Simulation summary

We ran an optimally tuned hybrid (PBE-based, with a spin-orbit correction) on HgAs2O6 (P-31m) and found that its calculated lowest direct band gap minus fundamental band gap from the optimally tuned hybrid is 0.83 eV.
We ran an optimally tuned hybrid (PBE-based, with a spin-orbit correction) on HfCa2O4 (P42/ncm) and found that its calculated lowest direct band gap minus fundamental band gap from the optimally tuned hybrid is 0.00 eV.
When orthorhombic SnZnN2 (Pna21) is calculated with an optimally tuned hybrid (PBE-based, with a spin-orbit correction), the calculated lowest direct band gap minus fundamental band gap from the optimally tuned hybrid is 0.00 eV.
We ran an optimally tuned hybrid (PBE-based) on GaNdSrO4 (I4mm) (remark: 4f levels left out) and found that its calculated lowest direct band gap minus fundamental band gap from the optimally tuned hybrid is 0.29 eV, its tuned fraction of short-range exact exchange is 25.1 % and its ⟨r²⟩ − ⟨r⟩² of the Wannier function used for tuning is 1.31 Å².
When LaInS3 (Pnma) is calculated with an optimally tuned hybrid (PBE-based, with a spin-orbit correction), the calculated lowest direct band gap minus fundamental band gap from the optimally tuned hybrid is 0.22 eV.
When Zn2CuCa2P3 (P63/mmc) is calculated with an optimally tuned hybrid (PBE-based, with a spin-orbit correction), the calculated lowest direct band gap minus fundamental band gap from the optimally tuned hybrid is 0.38 eV.
When SnGaCuSe4 (I-4) is calculated with an optimally tuned hybrid (PBE-based, with a spin-orbit correction), the calculated lowest direct band gap minus fundamental band gap from the optimally tuned hybrid is 0.00 eV.
When Sc2MgTe4 (Fd-3m) is calculated with an optimally tuned hybrid (PBE-based, with a spin-orbit correction), the calculated lowest direct band gap minus fundamental band gap from the optimally tuned hybrid is 0.00 eV.
We ran an optimally tuned hybrid (PBE-based, with a spin-orbit correction) on WAg2Se4 (I-42m) and found that its calculated lowest direct band gap minus fundamental band gap from the optimally tuned hybrid is 0.33 eV.
We ran an optimally tuned hybrid (PBE-based, with a spin-orbit correction) on SnBaK2Te4 (I-42m) and found that its calculated lowest direct band gap minus fundamental band gap from the optimally tuned hybrid is 0.06 eV.
When Mg2CdZn2S5 (Imm2) is calculated with an optimally tuned hybrid (PBE-based, with a spin-orbit correction), the calculated lowest direct band gap minus fundamental band gap from the optimally tuned hybrid is 0.01 eV.
We ran an optimally tuned hybrid (PBE-based, with a spin-orbit correction) on InBrF2 (C2/m) and found that its calculated lowest direct band gap minus fundamental band gap from the optimally tuned hybrid is 0.13 eV.
We ran an optimally tuned hybrid (PBE-based, with a spin-orbit correction) on PbSb2O6 (P-31m) and found that its calculated lowest direct band gap minus fundamental band gap from the optimally tuned hybrid is 0.40 eV.
When CdZn4Se5 (I-4) is calculated with an optimally tuned hybrid (PBE-based, with a spin-orbit correction), the calculated lowest direct band gap minus fundamental band gap from the optimally tuned hybrid is 0.00 eV.
When Sc2GeO5 (C2/c) is calculated with an optimally tuned hybrid (PBE-based, with a spin-orbit correction), the calculated lowest direct band gap minus fundamental band gap from the optimally tuned hybrid is 0.00 eV.
When AgReO4 (I41/a) is calculated with an optimally tuned hybrid (PBE-based, with a spin-orbit correction), the calculated lowest direct band gap minus fundamental band gap from the optimally tuned hybrid is 0.16 eV.
We ran an optimally tuned hybrid (PBE-based, with a spin-orbit correction) on La3AlTe6 (Cmc21) and found that its calculated lowest direct band gap minus fundamental band gap from the optimally tuned hybrid is 0.15 eV.
We ran an optimally tuned hybrid (PBE-based, with a spin-orbit correction) on AgAlSiTe4 (I-4) and found that its calculated lowest direct band gap minus fundamental band gap from the optimally tuned hybrid is 0.54 eV.
We ran an optimally tuned hybrid (PBE-based, with a spin-orbit correction) on OsAsP (P2/m) and found that its calculated lowest direct band gap minus fundamental band gap from the optimally tuned hybrid is 0.23 eV.
When RaScBO3F2 (P-62c) is calculated with an optimally tuned hybrid (PBE-based, with a spin-orbit correction), the calculated lowest direct band gap minus fundamental band gap from the optimally tuned hybrid is 0.21 eV.
When NaGeTe2 (P-1) is calculated with an optimally tuned hybrid (PBE-based, with a spin-orbit correction), the calculated lowest direct band gap minus fundamental band gap from the optimally tuned hybrid is 0.07 eV.
We ran an optimally tuned hybrid (PBE-based, with a spin-orbit correction) on chalcopyrite ZnSiP2 and found that its calculated lowest direct band gap minus fundamental band gap from the optimally tuned hybrid is 0.00 eV.
We ran an optimally tuned hybrid (PBE-based, with a spin-orbit correction) on zinc-blende MgSe (F-43m) and found that its calculated lowest direct band gap minus fundamental band gap from the optimally tuned hybrid is 0.00 eV.
When ZrOTe (P4/nmm) is calculated with an optimally tuned hybrid (PBE-based, with a spin-orbit correction), the calculated lowest direct band gap minus fundamental band gap from the optimally tuned hybrid is 0.19 eV.
We ran an optimally tuned hybrid (PBE-based, with a spin-orbit correction) on AlZnCuTe3 (Cm) and found that its calculated lowest direct band gap minus fundamental band gap from the optimally tuned hybrid is 0.04 eV.
When orthorhombic LaS2 is calculated with an optimally tuned hybrid (PBE-based, with a spin-orbit correction), the calculated lowest direct band gap minus fundamental band gap from the optimally tuned hybrid is 0.60 eV.
When SrSiTeO6 (P312) is calculated with an optimally tuned hybrid (PBE-based, with a spin-orbit correction), the calculated lowest direct band gap minus fundamental band gap from the optimally tuned hybrid is 0.17 eV.
We ran an optimally tuned hybrid (PBE-based, with a spin-orbit correction) on ZrSr2O4 (P42/ncm) and found that its calculated lowest direct band gap minus fundamental band gap from the optimally tuned hybrid is 0.09 eV.
We ran an optimally tuned hybrid (PBE-based) on calcite-type ScBO3 (R-3c) and found that its calculated lowest direct band gap minus fundamental band gap from the optimally tuned hybrid is 0.00 eV, its tuned fraction of short-range exact exchange is 32.0 % and its ⟨r²⟩ − ⟨r⟩² of the Wannier function used for tuning is 0.92 Å².
When Ba2Cu2ThS5 (C2/m) is calculated with an optimally tuned hybrid (PBE-based, with a spin-orbit correction), the calculated lowest direct band gap minus fundamental band gap from the optimally tuned hybrid is 0.09 eV.
We ran an optimally tuned hybrid (PBE-based, with a spin-orbit correction) on AlInP2 (P-4m2) and found that its calculated lowest direct band gap minus fundamental band gap from the optimally tuned hybrid is 0.23 eV.
We ran an optimally tuned hybrid (PBE-based, with a spin-orbit correction) on Cs2Te3 (Cmc21) and found that its calculated lowest direct band gap minus fundamental band gap from the optimally tuned hybrid is 0.06 eV.